First-principles data

Compound	Theory	Remark	Result
orthorhombic ditungsten carbide (010) on a monoclinic ditellurium pentoxide (001) substrate	r²SCAN+rVV10	this method failed a lab check: work of separation	work of separation W_sep 3.62 J m⁻²
Pnma LaCrO3(100) on Fddd Ag2SO4(011)	r²SCAN+rVV10	-	work of separation W_sep 1.36 J m⁻²; shortest interatomic distance across the interface 2.17 Å; dipole-induced potential shift at the interface 0.27 eV
orthorhombic GeAsSe (001) on a tetragonal potassium tetrafluoroaluminate (001) substrate	r²SCAN+rVV10	-	work of separation W_sep 0.16 J m⁻²; shortest interatomic distance across the interface 3.45 Å; dipole-induced potential shift at the interface 0.25 eV
monoclinic alumina (100) on a tetragonal HgCdTe2 (001) [zincblende (100)] substrate	r²SCAN+rVV10	-	work of separation W_sep 0.27 J m⁻²; shortest interatomic distance across the interface 3.02 Å; dipole-induced potential shift at the interface -0.17 eV
zinc-blende beryllium telluride (100) on a tetragonal PZT 50/50 (110) [perovskite (100)] substrate	r²SCAN+rVV10	-	work of separation W_sep 1.63 J m⁻²; shortest interatomic distance across the interface 1.50 Å; dipole-induced potential shift at the interface 1.51 eV
α-Pt2Si (101) on an orthorhombic Cu2SnTe3 (010) substrate	r²SCAN+rVV10	-	work of separation W_sep 1.01 J m⁻²; shortest interatomic distance across the interface 2.31 Å; work function difference (Pt2Si minus Cu2SnTe3) 0.54 eV
Pb(001) on TaN-ended TaN(11−21) (ε-TaN structure)	r²SCAN+rVV10	-	work of separation W_sep 1.55 J m⁻²; adhesion energy W_ad (capped at twice the metal's surface energy) 0.93 J m⁻²; Young–Dupré contact angle 0 degrees; vertical distance across the interface 2.38 Å
I41/amd TiO2(101) on P-4m2 InGaAs2(100) [zincblende (110)]	r²SCAN+rVV10	-	work of separation W_sep 0.31 J m⁻²; shortest interatomic distance across the interface 2.45 Å; dipole-induced potential shift at the interface 0.15 eV